DFT results

rock-salt americium monotelluride, (100) surface by r²SCAN -> work function 3.14 eV
tetragonal YNi4P4 (P4/mmm), (101) surface, spin polarisation off by r²SCAN -> work function 3.90 eV
trigonal NiCu2Al3 (P-3m1), (01-12) surface, spin polarisation off by r²SCAN -> work function 4.71 eV
monoclinic Nb4Fe5Ni2Si (C2/m), (112) surface by r²SCAN -> work function 4.16 eV